the breaking of the Si–N bond by two molecules of aqueous HF in a Si(NH₂)₂(OH)-N(SiH₃)₂ cluster representing silicon nitride (associative mechanism, not the lowest pathway located, 3 additional explicit waters, preformed etchant complex at 1 mol/L) was studied in ωB97M-V/SMD//B3LYP-D4 (remark: this method missed its lab check; the vibrations don't confirm a saddle; ωB97M-V's Si-N barriers are far below those from measured etch rates), where its Gibbs free energy barrier at 25 °C (largest rise from the reactants or any preceding minimum) equals 87.7 kJ/mol. the aqueous cleavage of the Si-Si bond of Si(OH)3-SiH2CH3 (a cluster model of carbon-doped silicon) by water (3 further explicit waters, in pure water, an alternative to the lowest path found, associative path) was studied in ωB97M-V/C-PCM//B3LYP-D4 (remark: this method missed its lab check), where its Gibbs free energy barrier at 25 °C (largest rise from the reactants or any preceding minimum) equals 130.9 kJ/mol.